{"formula": "Lu3Co2Zn", "sg": "P4/mmm, tetragonal", "xc": "DFT-PBEsol", "elastic constant C13 [GPa]": 61.05, "elastic constant C33 [GPa]": 151.3, "elastic constant C44 [GPa]": 51.00, "largest spin moment on one atom [μB]": 0.474, "Poisson's ratio (Hill average)": 0.267, "longitudinal speed of sound in a polycrystal [km/s]": 3.857}
{"formula": "Fe2Ga3", "sg": "P-3m1, trigonal", "xc": "DFT-PBEsol", "elastic constant C13 [GPa]": 42.44, "elastic constant C33 [GPa]": 308.6, "elastic constant C44 [GPa]": 54.30, "largest spin moment on one atom [μB]": 1.893, "magnetocrystalline anisotropy (positive for an easy axis) [meV/atom]": 0.048, "magnetocrystalline anisotropy per volume (positive for an easy axis) [MJ/m³]": 0.548}
{"formula": "CaAg2", "sg": "P6/mmm, hexagonal", "xc": "DFT-r2SCAN", "elastic constant C13 [GPa]": 30.00, "elastic constant C33 [GPa]": 44.54, "elastic constant C44 [GPa]": 18.44, "Poisson's ratio (Hill average)": 0.340, "longitudinal speed of sound in a polycrystal [km/s]": 3.425, "transverse speed of sound in a polycrystal [km/s]": 1.687}
{"formula": "LiTaTe2", "sg": "P63/mmc, hexagonal", "xc": "DFT-r2SCAN", "elastic constant C13 [GPa]": 32.54, "elastic constant C33 [GPa]": 81.03, "elastic constant C44 [GPa]": 33.48, "Poisson's ratio (Hill average)": 0.231, "longitudinal speed of sound in a polycrystal [km/s]": 3.602, "transverse speed of sound in a polycrystal [km/s]": 2.129}